HSE06 (partly with r²SCAN force constants) + T-matrix and Boltzmann transport run on zinc-blende ZnTe, Sb at the Zn position (SbZn), charge state +1, free-carrier scattering neglected, defect concentration 1 × 10²⁰ cm⁻³, T = 300 K, RTA (remark: the same calculation in r2SCAN missed its lab check on dopants that give free carriers; the defect's scattering is probably a little low; from a small supercell, whose images affect the defect strongly) finished: phonon frequency f_50 at 50% of the accumulated κph = 1.6 THz, phonon mean free path at 50% cumulative thermal conductivity = 63 nm